DFT results

- decomposition of surface-bound CH3C(C)CCH2 to CH3CC* and CH2C* on Ru/Si-terminated CsCl-type RuSi (110): harmonic transition-state theory on r2SCAN+rVV10//rev-vdW-DF2 (remark: the same calculation in rev-vdW-DF2 missed its lab check on barriers) log10 of the forward rate constant in s⁻¹ (200 °C) 2.2, log10 of the forward rate constant in s⁻¹ (300 °C) 4.3, log10 of the forward rate constant in s⁻¹ (400 °C) 5.7, log10 of the backward rate constant in s⁻¹ (300 °C, per site at unit coverages) 6.8
- beta-Si3N4, native Si interstitial, charge +3, spin 1/2, about Cs symmetry, nucleus: N with 3 Si at 1.74 Å, 3.36 Å from the atom with the most spin: DFT-HSE06 principal ¹⁴N hyperfine value (smallest in size) 1.09 MHz, principal ¹⁴N hyperfine value (middle in size) 1.10 MHz, principal ¹⁴N hyperfine value (largest in size) 6.48 MHz, core-polarization part of the isotropic ¹⁴N hyperfine coupling -1.65 MHz